Calculated properties

Q: What does GGA-PBEsol give for the (100) surface plane of Sc5SiSe4 (I4/m) (12.8 Å thick)?
A: The surface energy σ is 0.98 J/m2.

Q: What does r2SCAN meta-GGA give for the (110) surface plane of Nb4RhPt3 (P4/mmm) (5.9 Å thick)?
A: The surface energy σ is 2.49 J/m2.

Q: What does SevenNet-l3i5 (machine-learned potential) give for the (100) surface plane of La6ZnIn (I4/mmm) (7.9 Å thick)?
A: The surface energy σ is 0.40 J/m2.

Task: estimate the GGA-PBEsol result for the (001) surface plane of Ti2Al (Pnma) (12.6 Å thick).
Answer: surface energy σ 2.05 J/m2

Task: estimate the r2SCAN meta-GGA result for the (100) surface plane of V3C (Pmmn) (6.2 Å thick) (remark: doubtful: the run may have ended in a false, metastable or unconverged electronic or spin state).
Answer: surface energy σ 2.65 J/m2

Q: What does HSE06 hybrid DFT give for the (001) surface of Li3Ba2NbN4 (C2/c) (4.8 Å film)?
A: The surface energy σ is 0.76 J/m2.

Task: estimate the HSEsol result for the (100) surface of Ba2Sr6Ca (C2/m) (18.7 Å film) (remark: doubtful: it includes the strain energy of another functional's geometry).
Answer: surface energy σ 0.42 J/m2

Task: estimate the r2SCAN meta-GGA result for the (10-10) surface plane of Y3CoAl3Sn2 (P-62m) (12.4 Å thick).
Answer: surface energy σ 1.08 J/m2

Q: What does HSE06 hybrid DFT give for the (10-10) surface plane of strontium zinc oxide (P3121) (11.4 Å thick)?
A: The surface energy σ is 0.97 J/m2.

Q: What does GGA-PBEsol give for the (100) surface plane of In4AlP2Sb3 (C2) (4.9 Å thick)?
A: The surface energy σ is 0.70 J/m2.

Q: What does GGA-PBEsol give for the (110) surface plane of Ta3Mo3C4 (P4mm) (8.8 Å thick)?
A: The surface energy σ is 1.93 J/m2.

Q: What does r2SCAN meta-GGA give for the (100) surface plane of Y3Pd2 (P4/mbm) (15.4 Å thick)?
A: The surface energy σ is 1.23 J/m2.

Task: estimate the MS1 result for the (100) surface plane of SrAg2SbAs (P4/nmm) (9.2 Å thick) (remark: doubtful: it includes the strain energy of another functional's geometry).
Answer: surface energy σ 0.63 J/m2

Task: estimate the HSE06 hybrid DFT result for the (001) surface plane of AgAsS (Pnma) (5.9 Å thick) (remark: doubtful: it includes the strain energy of another functional's geometry).
Answer: surface energy σ 0.77 J/m2

Q: What does HSE06 hybrid DFT give for the (001) surface plane of Ag2Al (C2/c) (6.9 Å thick) (remark: doubtful: it includes the strain energy of another functional's geometry)?
A: The surface energy σ is 0.82 J/m2.

Q: What does LDA (VWN) give for the (10-10) surface of Pt3Sn (P63/mmc) (9.8 Å film) (remark: doubtful: it includes the strain energy of another functional's geometry)?
A: The surface energy σ is 1.47 J/m2.

Q: What does r2SCAN meta-GGA give for the (101) surface plane of Ta4GaB (P4/mcc) (9.6 Å thick)?
A: The surface energy σ is 3.05 J/m2.

Q: What does r2SCAN meta-GGA give for the (010) surface plane of Ba5SnS6 (C2/m) (13.3 Å thick)?
A: The surface energy σ is 0.60 J/m2.

Q: What does r2SCAN+D3(BJ)-ATM give for the (010) surface plane of Y4AlCl5 (C2/m) (5.6 Å thick)?
A: The surface energy σ is 0.81 J/m2.

Task: estimate the r2SCAN+SOC result for the (010) surface of CsNa2F3 (Immm) (6.9 Å film).
Answer: surface energy σ 0.34 J/m2

Task: estimate the PET-OMat-S (machine-learned potential) result for the (010) surface plane of ordered InAs0.25Sb0.75 (C2/m) (10.4 Å thick).
Answer: surface energy σ 0.32 J/m2

Q: What does TM give for the (11-20) surface plane of IrB3 (P63/mmc) (4.4 Å thick) (remark: doubtful: it includes the strain energy of another functional's geometry)?
A: The surface energy σ is 2.47 J/m2.

Q: What does vdW-DF2 give for the (001) surface plane of Ta5Ru6Cu (Immm) (19.7 Å thick) (remark: doubtful: it includes the strain energy of another functional's geometry)?
A: The surface energy σ is 1.78 J/m2.

Task: estimate the MACE-MPA-0 (machine-learned potential) result for the (100) surface plane of Zr2TiN (Immm) (4.9 Å thick).
Answer: surface energy σ 1.92 J/m2